{"compound": "OH-saturated 4H-SiC(0001), each outermost Si carrying one OH", "system": "ordered monolayer of the aminosilane C15H35NSi (O-H* + R-SiMe2(NMe2) → O-SiMe2R* + HNMe2, R = undecyl), grafting density 3.05 molecules/nm², 1 per simulation cell", "method": "rev-vdW-DF2", "remark": "not checked against measurements; on the hexagonally stacked one of this polytype's two terraces; the reference surface relaxed to a lower form", "grafting energy per molecule from the vapour onto the ungrafted surface (favourable when negative) [eV]": -0.81, "area-normalised energy of reaction between the uncoated substrate and the vapour (negative when exothermic) [eV/nm²]": -2.5}
{"compound": "dissociative ionization of gas-phase ZrCl3(NCO) by electron impact to give ZrCl2(NCO)⁺ + Cl + 2e⁻", "method": "CCSD(T)//ωB97X-D3(BJ)", "remark": "not checked against measurements", "thermochemical reaction threshold ΔE(0 K) [eV]": 12.58}
{"compound": "amorphous ternary oxide containing indium and gallium in a mole ratio of 2 to 1", "system": "O atom (bonded to 2 In and 1 Ga; 2.59 Å from the defect) at an O vacancy holding one H (charge -1; as H on metal; the missing O was bonded to 1 In and 2 Ga; nearest metals In at 1.7 Å, Ga at 1.9 Å, Ga at 2.4 Å, In at 3.2 Å and Ga at 3.4 Å)", "method": "r2SCAN meta-GGA", "remark": "such values missed their lab check; a learned potential made the glass; it may ionize in a larger cell; metals trap two of the electrons, and in HSE06 such forms are almost never as stable as charge +1", "oxygen-17 quadrupolar coupling C_Q [MHz]": 5.11, "asymmetry parameter η of the electric field gradient tensor": 0.20}
{"compound": "reaction Ni(Me-amd)2* → Ni(CH3NC(CH3)NCH2)(Me-amd)* + H* on Al/Ni-terminated NiAl(110) precovered with 7.3 CH3 per nm²", "system": "1.64 nm² cell, Me-amd: N,N'-dimethylacetamidinate", "method": "optB88-vdW//rev-vdW-DF2", "remark": "the same calculation in rev-vdW-DF2 missed its lab check on clean surfaces' barriers; the surface itself rearranges; a bond is so stretched that an adsorbate may be little more than its pieces; the layer rearranges into a higher form than its reference, and a lower one may exist; the barrier may be far too high, as the path may not begin at the reactant's lowest pose", "Ea from the adsorbed reactant [eV]": 1.64}